- InGaZnO$_4$ in a low-density amorphous state at 5.53 g/cm³, Zn atom (bonded to 5 O; 2.22 Å from the defect) at an O vacancy holding one H (charge +1; as H on metal; the missing O was bonded to 3 Ga and 1 Zn; nearest metals Ga at 2.1 Å, Zn at 2.2 Å, Ga at 2.4 Å, Ga at 2.5 Å and Ga at 3.1 Å): HSE06 on r2SCAN geometries (remark: such values missed their lab check; a learned potential made the glass; the structure isn't a minimum in HSE06) QCC C_Q for Zn-67 24.5 MHz